Compound  Space group  System  Method  Remark  Result  observed
LaBiCu2O4  P-3m1  on the lattice of LaYCu2O4  GAM  -  reciprocal of the direction-averaged inverse hole effective mass 2.228 m0; shear modulus (VRH average) 19.53 GPa; E<sub>VRH</sub> 55.49 GPa; C<sub>11</sub> 157.5 GPa; C<sub>12</sub> 79.20 GPa  -
tetragonal In<sub>2</sub>MgN<sub>4</sub>Si  I-42m, no. 121  -  HSE06  -  calculated E<sub>g</sub> 2.51 eV  -
monoclinic Ba<sub>2</sub>BiO<sub>2</sub>Te<sub>3</sub>Y  Cm, no. 8  on the lattice of Ba2ScBiO2Te3  PBEsol  -  effective mass of electrons 0.57 m0  -
tetragonal Cd<sub>2</sub>GeP<sub>4</sub>Pb  I-4, no. 82  -  r²SCAN  -  atomic volume 24.7 A^3/atom  -
tetragonal yttrium scandium gallium carbide YSc<sub>2</sub>GaC  P4/mmm, no. 123  on the lattice of YSc2AlC  HSE06  -  electronic DOS in a window of about ±0.2 eV centered on the Fermi energy 0.092 states/eV per atom; shear modulus (VRH average) 83.09 GPa; E<sub>VRH</sub> 191.8 GPa; C<sub>11</sub> 211.1 GPa; C<sub>12</sub> 44.02 GPa; C<sub>13</sub> 26.05 GPa  -
orthorhombic ordered Cd<sub>0.5</sub>Mg<sub>0.5</sub>Se  Cmc2<sub>1</sub>, no. 36  -  HSE12s  -  effective mass of electrons 0.16 m0  -
Cu4SiGeS6  P1  -  PBEsol  -  effective mass of electrons 0.15 m0  -
trigonal C<sub>2</sub>CrN<sub>2</sub>W<sub>3</sub>  P3m1, no. 156  -  OFR2  -  calculated E<sub>g</sub> 0.00 eV  -
monoclinic indium zirconium selenide In<sub>2</sub>ZrSe<sub>3</sub>  P2<sub>1</sub>/m, no. 11  +2.4% biaxial strain in the (010) plane  rev-vdW-DF2  -  strain energy E<sub>s</sub> 5.057 meV atom⁻¹; mean in-plane stress σ<sub>∥</sub> (positive = tensile) 1.167 GPa  -
triclinic manganese zinc fluoride MnZnF<sub>4</sub>  P-1, no. 2  -  PBEsol  not the ground state  incompressibility 91 GPa  -
tetragonal zirconium nickel germanide ZrNiGe<sub>4</sub>  P4/mmm, no. 123  -2% biaxial strain in the (001) plane  PBEsol  -  electronic DOS in a window of about ±0.2 eV centered on the Fermi energy 0.396 states/eV per atom; strain energy E<sub>s</sub> 6.760 meV atom⁻¹; mean in-plane stress σ<sub>∥</sub> (positive = tensile) -3.228 GPa  -
SnS2  P-6m2  -  HSE06+D3(BJ)  -  energy at which optical absorption first reaches 10 per micrometre 3.196 eV; reflectance (589 nm) 21.35 %; n(589 nm) 2.717; imaginary refractive index (589 nm) 0.028; n(193 nm) 2.943; imaginary refractive index (193 nm) 2.210  SnS2 (P-3m1): refractive index 2.85 (in the basal plane)
TiMnTe4  C2/m  +1.6% biaxial strain in the (100) plane  MS0  -  electronic DOS in a window of about ±0.2 eV centered on the Fermi energy 0.378 states/eV per atom; spin polarisation near the Fermi level 56.76 %; largest on-site spin moment 3.621 μB  -
hexagonal sodium niobium sulfide NaNbS<sub>2</sub>  P-6m2, no. 187  -  HISS+SOC  -  calculated E<sub>g</sub> 1.11 eV  -
tetragonal AuIn<sub>5</sub>S<sub>4</sub>Se<sub>4</sub>  P-42m, no. 111  -  LDA  doubtful: it includes the strain energy of another functional's geometry  formation energy from the elements -0.47 eV/atom  -
BaMgAgGa  R3m  +2.4% uniaxial strain along [0001]  HSE06  -  electronic DOS in a window of about ±0.2 eV centered on the Fermi energy 0.503 states/eV per atom; avg. Fermi velocity v<sub>F</sub> 4.411 10⁵ m/s  -